Computed values

gas-phase reaction Ta(OH)5 → Ta(OH)4 + OH
functional: PBE0-D3(BJ)
reactant Ta-O distance to the leaving group: 1.938 Å
total Mayer-Wiberg bond order to the leaving ligand: 0.88
relaxed force constant of the breaking bond: 301 N/m
Bader fragment charge of the leaving ligand before dissociation: -0.63 e
D<sub>e</sub> to unrelaxed fragments: 517 kJ/mol

gas-phase reaction TaCl4(OSiMe3) → TaCl4 + OSiMe3
functional: PBE0-D3(BJ)
reactant Ta-O distance to the leaving group: 1.808 Å
total Mayer-Wiberg bond order to the leaving ligand: 1.24
relaxed force constant of the breaking bond: 518 N/m
Bader fragment charge of the leaving ligand before dissociation: -0.44 e
D<sub>e</sub> to unrelaxed fragments: 574 kJ/mol